Simulation summary

1. ScInN2 (R-3m, rhombohedral), ε_biax = +1.6% in the (0001) plane, all other strains zero: PBEsol mean distance to the nearest neighbour 2.285 Å, shortest distance from In to its first shell of neighbours 2.344 Å, longest distance from In to its first shell of neighbours 2.344 Å
2. CdZnV2O7 (C2): r²SCAN calculated smallest direct gap 2.884 eV
3. B3AlN4 (P-43m, cubic): MACE-MPA-0 (machine-learned potential) volume 7.1 Å³/atom
4. α-zirconium monosilicide (Pnma, orthorhombic), +2.25% shear deformation between [010] and [100]: LDA density of states within about 0.2 eV of the Fermi level 0.263 states/eV per atom